{"compound": "Ge_Ta in a-Cu50Ta50", "system": "averaged over sites", "method": "DFT-r2SCAN", "remark": "not checked against measurements; a learned potential made the glass; only 1 site gave a value; sites were chosen for an easy hop of the host's atom", "impurity–vacancy binding energy with a neighboring V_Ta (positive values mean attraction) [eV]": -0.16, "vacancy exchange barrier with a neighboring Ta vacancy [eV]": 0.36}
{"compound": "Sb_Ta in a-Ta50C25N25", "system": "averaged over sites", "method": "PBEsol on r2SCAN geometries", "remark": "not checked against measurements; a learned potential made the glass; some hops differ from the host atom's; only 1 site gave a value; sites were chosen for an easy hop of the host's atom", "impurity–vacancy binding energy with a neighboring V_Ta (positive values mean attraction) [eV]": 0.39, "relative activation energy for vacancy hopping vs Ta (barrier difference less binding) [eV]": -1.00}
{"compound": "Nb_Ta in a-Ta4N", "system": "averaged over sites", "method": "PBEsol on r2SCAN geometries", "remark": "not checked against measurements; a learned potential made the glass; sites were chosen for an easy hop of the host's atom", "impurity–vacancy binding energy with a neighboring V_Ta (positive values mean attraction) [eV]": 0.04, "vacancy exchange barrier with a neighboring Ta vacancy [eV]": 0.63, "relative activation energy for vacancy hopping vs Ta (barrier difference less binding) [eV]": -0.16}